Computed values

* a C dangling bond (backed by three Si) near the interface of SiO2 on 4H-SiC(1-100), 0.2 Å into the 4H-SiC from interface 1, total charge 0, reaction: C• + H2 → C-H + H: LC-ωPBE (remark: one path at one site in one model; the same calculation in HSE06 missed its lab check) barrier for the forward reaction 0.59 eV, E_a,rev 0.66 eV, energy of the final state relative to the initial state -0.07 eV
* single interstitial Y atom in a-Ta36Si14N50, relaxed from the largest voids, site-averaged: DFT-r2SCAN (remark: a learned potential made the glass) electrons lost by Y at the lowest-barrier hop's transition state (Bader analysis) 1.97 e, atoms-in-molecules (AIM) volume of Y at the saddle of the easiest diffusion jump 13.5 Å3, atomic magnetic moment of Y at the saddle of the minimum-barrier hop 0.0 μ_B, nearest-neighbor distance of Y at the saddle point of the lowest-barrier hop 2.21 Å
* hexagonal Ti (space group P6_3/mmc), random substitution of titanium by phosphorus, concentration of 3.1 per 100 host sites: DFT-PBEsol root mean square deviation (RMSD) of atomic positions from the lattice sites 0.10 Å, largest principal strain against the perfect crystal at equal volume (in any cell, uncertain by up to 2 points) 0.6 %
* a-InGaO (In:Ga = 2:1), In atom (neighbours O at 2.10, 2.21, 2.22, 2.22 and 2.33 Å; H at 1.88 Å; nearest metal Ga at 3.04 Å; 1.88 Å from the defect) at an O vacancy holding two H (charge 0; as two H on metals; the missing O was bonded to 3 In and 1 Ga; nearest metals Ga at 1.9 Å, In at 2.2 Å, In at 2.3 Å, In at 2.5 Å and In at 3.4 Å): HSE06 on r2SCAN geometries (remark: such values missed their lab check, which had only other elements; a learned potential made the glass) QCC C_Q for In-115 -120 MHz, EFG asymmetry parameter η 0.62
* an interstitial O2 molecule in amorphous InGaZnO4, at a site beside a void where it rests at charge 0 as a triplet O2 molecule, with O bonded to In at 2.62 Å, and O bonded to no metal: HISS (remark: a learned potential made the glass; not checked against measurements, and a related check on crystals missed; one site in one model; includes a lasting rearrangement of the glass) transition level (0/2-) below E_c 1.03 eV, double acceptor level (1-/2-) below E_c 0.98 eV
* amorphous SiO2 with 4.1 OH per nm², full inhibitor layer of (3-aminopropyl)triethoxysilane (bound by APTES + H* → SiC7H18NO2* + C2H6O), 1.45 nm² cell, 1.4 molecules per nm²: r2SCAN+rVV10 (remark: one patch of a glass that a learned potential made; the slab has a lower form) largest gap diameter with the least tightly bound molecule missing 7.3 Å, covered area fraction (van der Waals spheres) 0.75, diameter of the largest gap in the layer 3.0 Å, mean thickness of the molecular layer, from the surface to each molecule's top atom 4.1 Å
* layered hexagonal Al0.67Sc0.33N doped with 8.33 cat% Ga, held flat, Al28Sc16Ga4N48 SQS supercell, one configuration, coherent with wurtzite (0001) at +3% biaxial strain: HSE06 on r2SCAN+rVV10 geometries (remark: not checked against measurements) highest occupied level with respect to that of the wurtzite film, using the anions for alignment 0.81 eV, conduction band minimum relative to that of the wurtzite film, aligned at the anions -0.25 eV
* F_O in amorphous In-Zn oxide (In:Zn = 2:1), O site, first coordination shell in the undefected structure: 3 In at 2.04, 2.05, 2.11 Å: DFT-HSE06 (remark: a learned potential made the glass; not checked against measurements; one site in one model; the ion has left its site, so it's more like an interstitial near a neutral vacancy) transition level (1+/1-) below E_c -1.01 eV
* 4H-SiC, N–O defect pair (N_{C}–O_{i}), 4H polytype, charge 0, spin 1/2, on the quasi-cubic site of C, about Cs symmetry, nucleus: C with 4 Si at 1.88 to 1.90 Å, 3.57 Å from the atom with the most spin: PBEsol on HSE06 geometries (remark: this charge is never the stable one) isotropic ¹³C hyperfine coupling constant 26.0 MHz, dipolar part of the ¹³C hyperfine interaction, (A∥ − A_iso)/2 0.11 MHz, spin-up minus spin-down electron count in the atom's Voronoi cell 0.005 electrons
* dissociative attachment process e + AlHCl2 → Cl + AlHCl⁻ in the gas phase: ωB97M-V//ωB97X-D3(BJ) (remark: not checked against measurements) thermodynamic threshold energy at 0 K 3.47 eV
* a bilayer of GaSe-type Ga2SSe (Se-Ga-Ga-S from the bottom) on H-MoTe2 midway between AbA BccB and AbA CaaC stacking, sites lettered from the bottom, anions in capitals, strained to a common lattice: HSE06-D3(BJ) on r2SCAN+rVV10 geometries (remark: not checked against measurements; sensitive to the layer spacing, which this method didn't relax) energy relative to AbA BccB stacking 32.16 meV per unit cell
* ZnTe (space group F-43m), slip by 1/6[11-2] on (111), in the glide set: DFT-r2SCAN length of the slip vector, b 2.496 Å